Compound  Space group  Theory  Density [g/cm³]  Energy above competing phases [meV/atom]  Cohesive energy [eV/atom]
tetragonal InY3N4  I4/mmm  r²SCAN  6.39  65  5.67